First-principles data

At the r2SCAN+rVV10 level, O2Zr3 (space group No. 194) (no spin) shows a volume of 14.4 Å³/atom.
At the r2SCAN level, a (211) slab of NiP4Si3 (space group No. 121) (no spin) (remark: may be polar) shows a surface energy of 1.04 J/m2.
In the lab, Bi4S3 (R-3m) shows a density of 7.97 g/cm³ (ikunolite). At the rev-vdW-DF2 level, ikunolite (Bi4S3) shows a density of 7.79 g/cm³, an energy above competing phases of 28 meV/atom and a states at Fermi level of 0.16 per eV per atom.
At the r2SCAN level, InSi24Ta11 (space group No. 5) shows a shear modulus of 124 GPa and a Young's modulus of 304 GPa.
At the r2SCAN level, CdHg2Se3 (space group No. 44) shows a density of 7.08 g/cm³, an energy above competing phases of 8 meV/atom, a cohesive energy of 2.02 eV/atom and a states at Fermi level of 0.00 per eV per atom.
At the r2SCAN+rVV10 level, EuSn3Zn (space group No. 107) shows a density of 7.15 g/cm³, a cohesive energy of 3.20 eV/atom and a states at Fermi level of 0.396 per eV per atom.
At the r2SCAN level, a (110) slab of Ir3LiTi2 (space group No. 123) shows a work function of 4.45 eV.
At the r2SCAN+U level, ZnNi7B16O32 (space group C2) shows a shear modulus of 119 GPa and a Young's modulus of 300 GPa.
At the r2SCAN level, NTi4 (space group No. 10) shows a net magnetic moment of 0.00 μB/atom.
At the r2SCAN level, NaGdGeO4 (space group Pnma) shows a bulk modulus of 91 GPa.
At the r2SCAN level, C8N32Si15V (space group No. 1) shows a volume of 13.1 Å³/atom.
At the r2SCAN level, AlB6Nb2 (space group No. 191) shows an elongation of the equilibrium shape of 1, a flatness of the equilibrium shape of 1.73, a mean surface energy of the equilibrium shape of 1.951 J/m², a formation energy of a 5 nm particle of -0.366 eV per atom and a sphericity of the equilibrium shape of 0.89.
At the r2SCAN level, Sc2Ru (space group I4/mmm) shows a volume of 19.8 Å³/atom.
At the HSE06 level, Sc3GeN2 (space group P63/mmc) shows a formation energy of -1.62 eV/atom.
According to r2SCAN+rVV10, Hg2Mo2O9Te (space group No. 14) has a shear modulus of 24 GPa and a Young's modulus of 62 GPa.
According to PBEsol, Ru5Rh (space group Cm) has a density of 12.62 g/cm³, an energy above competing phases of 6 meV/atom and a states at Fermi level of 0.83 per eV per atom.
According to HSE06, as a correction to r2SCAN+rVV10, a (11-20) slab of GaLuO3 (space group No. 185) has an ionisation energy by HSE06 of 7.20 eV and an electron affinity by HSE06 at the most stable face of 2.54 eV.
At the r2SCAN level, TaRu2 (space group P-3m1) shows a net magnetic moment of 0.00 μB/atom.
At the r2SCAN level, GeMnV6 (space group No. 53) shows a density of 6.87 g/cm³, an energy above competing phases of 23 meV/atom, a cohesive energy of 4.62 eV/atom and a states at Fermi level of 0.85 per eV per atom.
According to HSE06, MgAl2GeN4 (space group I-42m) has a formation energy of -1.03 eV/atom.
At the r2SCAN level, a (001) slab of Pd2Ta5 (space group No. 139) (remark: on (001), C next to Pd, H to Pd and Ta) shows an energy of CH4's fragments side by side in r2SCAN of 0.52 eV.
According to r2SCAN, In4LiMg5 (space group No. 2) has a shear modulus of 19 GPa and a Young's modulus of 51 GPa.
According to a calculation of effective masses (r2SCAN on HSE06's structure, without spin-orbit coupling), GaMg2N4P (space group No. 31) has a density-of-states mass of the electrons of 0.34 mₑ, a density-of-states mass of the holes of 3.47 mₑ, a mean hole mass of 1.83 mₑ, an electrons' least distance to the next band, among the states near their edge of 1.36 eV, an electron mass in the lightest direction of 0.24 mₑ and an electron mass in the heaviest direction of 0.45 mₑ.
At the r2SCAN level, CoHf15Ir16La8 (space group No. 115) shows a net magnetic moment of 0.00 μB/atom.
At the r2SCAN level, Co2Fe (space group No. 123) shows a bulk modulus of 200 GPa.
According to r2SCAN, Eu2Ni2Hg (space group Cmmm) has a formation energy of -0.28 eV/atom.
According to HSE06, Al15RhW8O48 (space group P312) has a calculated band gap of 3.01 eV.
According to r2SCAN+rVV10, a neutral vacant selenium site in CdHgSSe (space group No. 160) (Se-rich) has a formation energy of 1.40 eV.
According to r2SCAN+rVV10, a neutral vacant tellurium site in BiSc4Te3 (space group No. 139) has a change of the net moment by a vacancy of 0.00 μB.
At the G₀W₀@r2SCAN level, GeO8Zr3 (space group No. 121) shows a calculated excess of the least direct gap over the band gap by G0W0, before the exciton of 0.22 eV.
According to r2SCAN, the (001) surface of Sr7Pb3N2 (space group I4/mmm) has a work function of 3.26 eV.
At the HSE06 level, LiNiO4Sn (space group No. 74) (remark: the magnetic order is undecided) shows a net magnetic moment of 0.14 μB/atom.